Calculated properties

Crystal; Symmetry; Method; Result
triclinic C₂₈H₂₈Cu₂I₂N₆S₂; P1̄; HSE06 hybrid DFT; calculated band gap 2.50 eV
orthorhombic NbTaTi; Fmm2; r2SCAN meta-GGA; resistivity times mean free path along worst axis 9.89 ×10⁻¹⁶ Ω m²
monoclinic ScTl₃Sb₂S₆; C2/m; r²SCAN+rVV10; "hole mass (at 2° from the normal to the ab plane) 0.80 m_e; hole mass (across that direction) 0.40 m_e"
tetragonal Pt₃TiCa₂Si₄; P4̄m2; r2SCAN meta-GGA; "unscreened plasma energy of free electrons 3.67 eV; least unscreened plasma energy over polarisations 1.93 eV; lowest plasmon 17.28 eV; plasmonic quality −ε1/ε2 at 633 nm 0.13; sunlight absorbed by an opaque piece 42 %; daylight through a 10 nm film 24 %"